Calculated properties

magnesium germanium nitride (MgGeN<sub>2</sub>) (space group P3m1), (11-20) surface, 6.5 Å thick
functional: PBE+D3(BJ)
remark: doubtful: it includes the strain energy of another functional's geometry
specific surface energy: 1.5 J m⁻²

trigonal tellurium(0001) surface, 21.8 Å thick
functional: r2SCAN+D4
remark: doubtful: it includes the strain energy of another functional's geometry
specific surface energy: 0.6 J m⁻²

GaAl2 (space group I4/mmm), (001) surface, 17.6 Å film
functional: revPBE
remark: doubtful: it includes the strain energy of another functional's geometry
specific surface energy: 0.9 J m⁻²

ω-titanium(10-10) surface, 18.5 Å thick
functional: DFT-PBE
specific surface energy: 2.4 J m⁻²
lab value: Ti (phase not stated): mean surface energy = 1.69 J/m² (at the melting point)

GeSiO4 (space group P21), (100) surface, 4.3 Å film
functional: MACE-MPA-0 (machine-learned potential)
specific surface energy: 0.5 J m⁻²

AlInPAs(11-20) surface (space group R3m), 4.1 Å thick
functional: RPBE
remark: doubtful: it includes the strain energy of another functional's geometry
specific surface energy: 0.4 J m⁻²

chalcopyrite copper gallium telluride(110) surface, 4.3 Å thick
functional: PET-OMAD-S (machine-learned potential)
specific surface energy: 0.3 J m⁻²

B31 nickel monosilicide(001) surface, 8.3 Å thick
functional: DFT-PBE
specific surface energy: 2.0 J m⁻²

GeSiN<sub>2</sub>O(100) surface (space group P2<sub>1</sub>), 9.7 Å thick
functional: r2SCAN+D3(BJ)
remark: doubtful: it includes the strain energy of another functional's geometry
specific surface energy: 1.9 J m⁻²

Cd<sub>2</sub>P<sub>3</sub>I(001) surface (space group C2/c), 3.7 Å thick
functional: DFT-PBEsol
specific surface energy: 0.4 J m⁻²

ScSnSe2I (space group I-4m2), (100) surface, 9.0 Å film
functional: PET-OMat-S (machine-learned potential)
specific surface energy: 0.1 J m⁻²

Ta<sub>2</sub>HfO<sub>6</sub>(10-10) surface (space group P-3m1), 12.6 Å thick
functional: RPBE
remark: doubtful: it includes the strain energy of another functional's geometry
specific surface energy: 0.2 J m⁻²

CuTi(11-20) surface (space group P-6m2), 6.6 Å thick
functional: DFT (LDA)
remark: doubtful: it includes the strain energy of another functional's geometry
specific surface energy: 2.2 J m⁻²

IrNi2Cu (space group Pmmm), (110) surface, 8.4 Å film
functional: DFT-PBEsol
specific surface energy: 2.2 J m⁻²

Pb<sub>2</sub>TeS(11-20) surface (space group R-3m), 8.9 Å thick
functional: DFT (LDA)
remark: doubtful: it includes the strain energy of another functional's geometry
specific surface energy: 0.4 J m⁻²

SnAu<sub>2</sub>Te<sub>3</sub>(100) surface (space group Imm2), 9.1 Å thick
functional: DFT-PBE
remark: doubtful: it includes the strain energy of another functional's geometry
specific surface energy: 0.2 J m⁻²